monoclinic La₃SbBiAs (C2/c, #15) by optB88-vdW -> theoretical band gap E_g 0.00 eV